Simulation summary

* K5UO6 (C2/m): DFT-r2SCAN heat of formation -2.22 eV per atom
* rhombohedral P2 S6 Sn1 (R3): MS2 heat of formation -0.35 eV per atom
* orthorhombic Ni1 Pd5 (Cmmm): DFT-r2SCAN heat of formation 0.00 eV per atom
* La2RhAl4Ge2 (I4/mmm): DFT-r2SCAN heat of formation -0.83 eV per atom
* Ba2BiF8 (Imm2): DFT-r2SCAN heat of formation -3.31 eV per atom
* C15 PrPt2: PBE0 heat of formation -1.17 eV per atom
* monoclinic Ac2 Br5 (P21/m): r2SCAN+rVV10 heat of formation -2.24 eV per atom
* monoclinic Br5 Rh1 Y4 (C2/m): r2SCAN+rVV10 heat of formation -1.64 eV per atom